First-principles data

According to Boltzmann equation in r2SCAN+rVV10, In7Te10 (space group R32) has a ratio of coherence conductivity κc to total lattice thermal conductivity κL at 300 K (BTE with the r2SCAN functional) of 16.00 % and an average relative linewidth ⟨Γ/ω⟩ at 300 K from the r2SCAN phonon Boltzmann equation of 2.14 %.
At the Boltzmann equation in r2SCAN level, YAuS2 (space group P63/mmc) shows a ratio of coherence conductivity κc to total lattice thermal conductivity κL at 300 K (BTE with the r2SCAN functional) of 2.39 %, a max-to-min anisotropy ratio of the phonon thermal conductivity at 300 K from r²SCAN BTE calculations of 1.23, a smallest principal value of the lattice thermal conductivity tensor at 300 K from the Boltzmann transport equation with r²SCAN of 3.95 W/(m K), an average relative linewidth ⟨Γ/ω⟩ at 300 K from the r2SCAN phonon Boltzmann equation of 2.43 % and an orientationally averaged κ_lat at 300 K from r2SCAN of 4.3 W/(m K).
At the Boltzmann equation in r2SCAN level, Lu2WO6 (space group P42/mnm) shows a ratio of coherence conductivity κc to total lattice thermal conductivity κL at 300 K (BTE with the r2SCAN functional) of 4.00 %, a max-to-min anisotropy ratio of the phonon thermal conductivity at 300 K from r²SCAN BTE calculations of 1.10, a lattice thermal conductivity along the least conductive direction at 300 K (r2SCAN) of 10.72 W/(m K), an average relative linewidth ⟨Γ/ω⟩ at 300 K from the r2SCAN phonon Boltzmann equation of 2.00 % and a directionally averaged lattice thermal conductivity κL at 300 K from the r2SCAN phonon BTE of 11.08 W/(m K).
At the Boltzmann equation in r2SCAN level, CuAu-type copper indium disulfide shows a ratio of coherence conductivity κc to total lattice thermal conductivity κL at 300 K (BTE with the r2SCAN functional) of 0.68 %, a max-to-min anisotropy ratio of the phonon thermal conductivity at 300 K from r²SCAN BTE calculations of 1.17, a smallest principal value of the lattice thermal conductivity tensor at 300 K from the Boltzmann transport equation with r²SCAN of 8.54 W/(m K), an average relative linewidth ⟨Γ/ω⟩ at 300 K from the r2SCAN phonon Boltzmann equation of 1.80 % and a directionally averaged lattice thermal conductivity κL at 300 K from the r2SCAN phonon BTE of 9.52 W/(m K). When CuInS2 (chalcopyrite, I-42d) is measured, the thermal conductivity is 0.037 W/(cm K), or 3.7 W/(m K).
At the Boltzmann equation in r2SCAN+rVV10 level, Ag2Ga2Te3S (space group C2) shows a ratio of coherence conductivity κc to total lattice thermal conductivity κL at 300 K (BTE with the r2SCAN functional) of 12.30 %, a max-to-min anisotropy ratio of the phonon thermal conductivity at 300 K from r²SCAN BTE calculations of 1.38, a smallest principal value of the lattice thermal conductivity tensor at 300 K from the Boltzmann transport equation with r²SCAN of 0.61 W/(m K), an average relative linewidth ⟨Γ/ω⟩ at 300 K from the r2SCAN phonon Boltzmann equation of 4.13 % and a directionally averaged lattice thermal conductivity κL at 300 K from the r2SCAN phonon BTE of 0.75 W/(m K).
At the Boltzmann equation in r2SCAN level, Sr2Ca2Bi2O (space group I4/mmm) shows a ratio of coherence conductivity κc to total lattice thermal conductivity κL at 300 K (BTE with the r2SCAN functional) of 4.67 %, a max-to-min anisotropy ratio of the phonon thermal conductivity at 300 K from r²SCAN BTE calculations of 2.68, a smallest principal value of the lattice thermal conductivity tensor at 300 K from the Boltzmann transport equation with r²SCAN of 1.24 W/(m K), an average relative linewidth ⟨Γ/ω⟩ at 300 K from the r2SCAN phonon Boltzmann equation of 4.59 % and an orientationally averaged κ_lat at 300 K from r2SCAN of 2.62 W/(m K).
At the Boltzmann equation in r2SCAN level, monoclinic WO3 (space group P21/c) shows a ratio of coherence conductivity κc to total lattice thermal conductivity κL at 300 K (BTE with the r2SCAN functional) of 11.24 %, a max-to-min anisotropy ratio of the phonon thermal conductivity at 300 K from r²SCAN BTE calculations of 1.89, a smallest principal value of the lattice thermal conductivity tensor at 300 K from the Boltzmann transport equation with r²SCAN of 5.30 W/(m K), an average relative linewidth ⟨Γ/ω⟩ at 300 K from the r2SCAN phonon Boltzmann equation of 1.84 % and an orientationally averaged κ_lat at 300 K from r2SCAN of 7.07 W/(m K).
According to Boltzmann equation in r2SCAN, PrZnSbO (space group P4/nmm) has a ratio of coherence conductivity κc to total lattice thermal conductivity κL at 300 K (BTE with the r2SCAN functional) of 3.49 %, a max-to-min anisotropy ratio of the phonon thermal conductivity at 300 K from r²SCAN BTE calculations of 2.37, a smallest principal value of the lattice thermal conductivity tensor at 300 K from the Boltzmann transport equation with r²SCAN of 1.87 W/(m K), an average relative linewidth ⟨Γ/ω⟩ at 300 K from the r2SCAN phonon Boltzmann equation of 2.42 %, a directionally averaged lattice thermal conductivity κL at 300 K from the r2SCAN phonon BTE of 3.57 W/(m K) and a r2SCAN orientationally averaged lattice thermal conductivity κ_lat for 20 nm grains at 300 K of 1.91 W/(m K).
At the Boltzmann equation in r2SCAN level, CsPd2O3 (space group R-3m) shows a ratio of coherence conductivity κc to total lattice thermal conductivity κL at 300 K (BTE with the r2SCAN functional) of 3.93 %, a max-to-min anisotropy ratio of the phonon thermal conductivity at 300 K from r²SCAN BTE calculations of 4.63, a smallest principal value of the lattice thermal conductivity tensor at 300 K from the Boltzmann transport equation with r²SCAN of 1.87 W/(m K), an average relative linewidth ⟨Γ/ω⟩ at 300 K from the r2SCAN phonon Boltzmann equation of 1.17 %, a directionally averaged lattice thermal conductivity κL at 300 K from the r2SCAN phonon BTE of 6.39 W/(m K) and a r2SCAN orientationally averaged lattice thermal conductivity κ_lat for 20 nm grains at 300 K of 3.24 W/(m K).
According to Boltzmann equation in r2SCAN, Ba2NdSbO6 (space group R-3) has a ratio of coherence conductivity κc to total lattice thermal conductivity κL at 300 K (BTE with the r2SCAN functional) of 25.78 %, a max-to-min anisotropy ratio of the phonon thermal conductivity at 300 K from r²SCAN BTE calculations of 1.08, a smallest principal value of the lattice thermal conductivity tensor at 300 K from the Boltzmann transport equation with r²SCAN of 1.38 W/(m K), an average relative linewidth ⟨Γ/ω⟩ at 300 K from the r2SCAN phonon Boltzmann equation of 4.45 % and an orientationally averaged κ_lat at 300 K from r2SCAN of 1.41 W/(m K).
According to Boltzmann equation in r2SCAN, Zn2AsI (space group I-42d) has a ratio of coherence conductivity κc to total lattice thermal conductivity κL at 300 K (BTE with the r2SCAN functional) of 20.36 %, a max-to-min anisotropy ratio of the phonon thermal conductivity at 300 K from r²SCAN BTE calculations of 1.18, a smallest principal value of the lattice thermal conductivity tensor at 300 K from the Boltzmann transport equation with r²SCAN of 0.83 W/(m K), an average relative linewidth ⟨Γ/ω⟩ at 300 K from the r2SCAN phonon Boltzmann equation of 5.78 % and a directionally averaged lattice thermal conductivity κL at 300 K from the r2SCAN phonon BTE of 0.88 W/(m K).
At the Boltzmann equation in r2SCAN+rVV10 level, NaBeSb (space group P63/mmc) shows a ratio of coherence conductivity κc to total lattice thermal conductivity κL at 300 K (BTE with the r2SCAN functional) of 0.64 %, a max-to-min anisotropy ratio of the phonon thermal conductivity at 300 K from r²SCAN BTE calculations of 6.26, a smallest principal value of the lattice thermal conductivity tensor at 300 K from the Boltzmann transport equation with r²SCAN of 1.69 W/(m K), an average relative linewidth ⟨Γ/ω⟩ at 300 K from the r2SCAN phonon Boltzmann equation of 1.88 % and a directionally averaged lattice thermal conductivity κL at 300 K from the r2SCAN phonon BTE of 7.63 W/(m K).
At the Boltzmann equation in r2SCAN+rVV10 level, ordered Cd0.8Zn0.2Se (space group R3m) shows a ratio of coherence conductivity κc to total lattice thermal conductivity κL at 300 K (BTE with the r2SCAN functional) of 3.27 %, a max-to-min anisotropy ratio of the phonon thermal conductivity at 300 K from r²SCAN BTE calculations of 1.18, a smallest principal value of the lattice thermal conductivity tensor at 300 K from the Boltzmann transport equation with r²SCAN of 3.68 W/(m K), an average relative linewidth ⟨Γ/ω⟩ at 300 K from the r2SCAN phonon Boltzmann equation of 2.30 % and a directionally averaged lattice thermal conductivity κL at 300 K from the r2SCAN phonon BTE of 4.13 W/(m K).
At the Boltzmann equation in r2SCAN+rVV10 level, BiSc(BO3)2 (space group R-3) shows a ratio of coherence conductivity κc to total lattice thermal conductivity κL at 300 K (BTE with the r2SCAN functional) of 9.55 %, a max-to-min anisotropy ratio of the phonon thermal conductivity at 300 K from r²SCAN BTE calculations of 1.30, a smallest principal value of the lattice thermal conductivity tensor at 300 K from the Boltzmann transport equation with r²SCAN of 4.06 W/(m K), an average relative linewidth ⟨Γ/ω⟩ at 300 K from the r2SCAN phonon Boltzmann equation of 2.51 % and a directionally averaged lattice thermal conductivity κL at 300 K from the r2SCAN phonon BTE of 4.86 W/(m K).
According to Boltzmann equation in r2SCAN, ScAsO3 (space group R3m) has a ratio of coherence conductivity κc to total lattice thermal conductivity κL at 300 K (BTE with the r2SCAN functional) of 1.08 %, a max-to-min anisotropy ratio of the phonon thermal conductivity at 300 K from r²SCAN BTE calculations of 1.39, a smallest principal value of the lattice thermal conductivity tensor at 300 K from the Boltzmann transport equation with r²SCAN of 9.72 W/(m K), an average relative linewidth ⟨Γ/ω⟩ at 300 K from the r2SCAN phonon Boltzmann equation of 1.95 % and an orientationally averaged κ_lat at 300 K from r2SCAN of 12.25 W/(m K).
At the Boltzmann equation in r2SCAN level, Suzuki-type Na6MgBr8 shows a ratio of coherence conductivity κc to total lattice thermal conductivity κL at 300 K (BTE with the r2SCAN functional) of 19.86 %, a max-to-min anisotropy ratio of the phonon thermal conductivity at 300 K from r²SCAN BTE calculations of 1.00, a smallest principal value of the lattice thermal conductivity tensor at 300 K from the Boltzmann transport equation with r²SCAN of 0.95 W/(m K), an average relative linewidth ⟨Γ/ω⟩ at 300 K from the r2SCAN phonon Boltzmann equation of 7.49 %, a directionally averaged lattice thermal conductivity κL at 300 K from the r2SCAN phonon BTE of 0.95 W/(m K) and a r2SCAN orientationally averaged lattice thermal conductivity κ_lat for 20 nm grains at 300 K of 0.662 W/(m K).
At the Boltzmann equation in r2SCAN level, Na2AgSb (space group Cmcm) shows a ratio of coherence conductivity κc to total lattice thermal conductivity κL at 300 K (BTE with the r2SCAN functional) of 9.79 %, a max-to-min anisotropy ratio of the phonon thermal conductivity at 300 K from r²SCAN BTE calculations of 1.62, a smallest principal value of the lattice thermal conductivity tensor at 300 K from the Boltzmann transport equation with r²SCAN of 1.01 W/(m K), an average relative linewidth ⟨Γ/ω⟩ at 300 K from the r2SCAN phonon Boltzmann equation of 4.14 % and a directionally averaged lattice thermal conductivity κL at 300 K from the r2SCAN phonon BTE of 1.25 W/(m K).
At the Boltzmann equation in r2SCAN level, Sc2GeSe (space group R-3m) shows a ratio of coherence conductivity κc to total lattice thermal conductivity κL at 300 K (BTE with the r2SCAN functional) of 0.91 % and an average relative linewidth ⟨Γ/ω⟩ at 300 K from the r2SCAN phonon Boltzmann equation of 0.62 %.
At the Boltzmann equation in r2SCAN+rVV10 level, ordered Cd0.2Zn0.8Se (space group I-4m2) shows a ratio of coherence conductivity κc to total lattice thermal conductivity κL at 300 K (BTE with the r2SCAN functional) of 2.00 %, a max-to-min anisotropy ratio of the phonon thermal conductivity at 300 K from r²SCAN BTE calculations of 1.62, a smallest principal value of the lattice thermal conductivity tensor at 300 K from the Boltzmann transport equation with r²SCAN of 5.03 W/(m K), an average relative linewidth ⟨Γ/ω⟩ at 300 K from the r2SCAN phonon Boltzmann equation of 1.50 % and an average κ_lat (r2SCAN+vdW, 300 K) of 7.1 W/(m K).
According to Boltzmann equation in r2SCAN, Al2GeTe (space group I-42d) has a ratio of coherence conductivity κc to total lattice thermal conductivity κL at 300 K (BTE with the r2SCAN functional) of 0.69 %, a max-to-min anisotropy ratio of the phonon thermal conductivity at 300 K from r²SCAN BTE calculations of 1.07, a smallest principal value of the lattice thermal conductivity tensor at 300 K from the Boltzmann transport equation with r²SCAN of 21.44 W/(m K), an average relative linewidth ⟨Γ/ω⟩ at 300 K from the r2SCAN phonon Boltzmann equation of 0.72 % and an orientationally averaged κ_lat at 300 K from r2SCAN of 22.4 W/(m K).
According to Boltzmann equation in r2SCAN+rVV10, ZnSb2 (space group I4122) has a ratio of coherence conductivity κc to total lattice thermal conductivity κL at 300 K (BTE with the r2SCAN functional) of 3.89 % and a mean phonon Γ/ω (r2SCAN+vdW, 300 K) of 2.4 %.
At the Boltzmann equation in r2SCAN level, Cu4TiTe4 (space group I-42m) shows a ratio of coherence conductivity κc to total lattice thermal conductivity κL at 300 K (BTE with the r2SCAN functional) of 2.15 %, a max-to-min anisotropy ratio of the phonon thermal conductivity at 300 K from r²SCAN BTE calculations of 1.17, a smallest principal value of the lattice thermal conductivity tensor at 300 K from the Boltzmann transport equation with r²SCAN of 3.40 W/(m K), an average relative linewidth ⟨Γ/ω⟩ at 300 K from the r2SCAN phonon Boltzmann equation of 2.12 % and an orientationally averaged κ_lat at 300 K from r2SCAN of 3.79 W/(m K).
According to Boltzmann equation in r2SCAN+rVV10, Al4SnSb2Te (space group I-42m) has a ratio of coherence conductivity κc to total lattice thermal conductivity κL at 300 K (BTE with the r2SCAN functional) of 0.46 %, a max-to-min anisotropy ratio of the phonon thermal conductivity at 300 K from r²SCAN BTE calculations of 1.16, a smallest principal value of the lattice thermal conductivity tensor at 300 K from the Boltzmann transport equation with r²SCAN of 24.33 W/(m K), an average relative linewidth ⟨Γ/ω⟩ at 300 K from the r2SCAN phonon Boltzmann equation of 0.44 % and an average κ_lat (r2SCAN+vdW, 300 K) of 26.9 W/(m K).
At the Boltzmann equation in r2SCAN+rVV10 level, CsGdCdTe3 (space group Cmcm) shows a ratio of coherence conductivity κc to total lattice thermal conductivity κL at 300 K (BTE with the r2SCAN functional) of 7.27 % and an average relative linewidth ⟨Γ/ω⟩ at 300 K from the r2SCAN phonon Boltzmann equation of 2.16 %.